1. SnHg2Sc (space group Cmcm, no. 63): r2SCAN+rVV10 energy of formation -0.3 eV/atom
2. SnMg4O5 (space group Cmcm, no. 63): r2SCAN+rVV10 energy of formation -2.6 eV/atom
3. IrTa (space group P4/mmm, no. 123): DFT-r2SCAN energy of formation -0.6 eV/atom
4. VCoY2N4 (space group P2_1/c, no. 14): DFT-r2SCAN energy of formation -1.3 eV/atom
5. Pd3Co5 (space group P4/mmm, no. 123): DFT-r2SCAN energy of formation 0.1 eV/atom
6. RhW3P2 (space group Imm2, no. 44): r2SCAN+rVV10 energy of formation -0.3 eV/atom
7. Ti2CoTe5 (space group P-3m1, no. 164): r2SCAN+rVV10 energy of formation -0.6 eV/atom
8. Pt2Co3O7 (space group P-3c1, no. 165): DFT-r2SCAN energy of formation -0.9 eV/atom
9. RuNdSi2 (space group P2_1/m, no. 11): DFT-r2SCAN energy of formation -0.9 eV/atom
10. WGa2N4 (space group P-42m, no. 111): DFT-r2SCAN energy of formation -0.3 eV/atom
11. Zr6N7 (space group Cmcm, no. 63): DFT-r2SCAN energy of formation -1.9 eV/atom
12. Mn2BaN2 (space group I4/mmm, no. 139): DFT-r2SCAN energy of formation -0.7 eV/atom
13. Rh5Co3 (space group P6_3/mmc, no. 194): DFT-PBEsol energy of formation 0.1 eV/atom
14. TaNbO4 (space group Pc): DFT-r2SCAN energy of formation -2.8 eV/atom
15. Cs3SI (space group Pnma, no. 62): DFT-r2SCAN energy of formation -1.4 eV/atom
16. Mn2AsTe (space group I4/mmm, no. 139): DFT-r2SCAN energy of formation -0.4 eV/atom
17. CoCuBa2N2 (space group Fmmm, no. 69): DFT-r2SCAN energy of formation -0.5 eV/atom
18. SrLaFeMoO6 (space group P21): r2SCAN+U energy of formation -2.7 eV/atom
19. VYI5 (space group C2/m, no. 12): r2SCAN+U+rVV10 energy of formation -1.2 eV/atom
20. Hf2CuO5 (space group P2_1/c, no. 14): DFT-r2SCAN energy of formation -3.0 eV/atom
21. OsAu2O6 (space group P-1, no. 2), spin-paired calculation: DFT-r2SCAN energy of formation -0.6 eV/atom
22. Co15CrY8 (space group R-3m, no. 166): DFT-r2SCAN energy of formation -0.1 eV/atom
23. Y2ZrGeSe6 (space group R-3m): r2SCAN+rVV10 energy of formation -1.5 eV/atom
24. SnGeSiS6 (space group P2_1/c, no. 14): r2SCAN+rVV10 energy of formation -0.5 eV/atom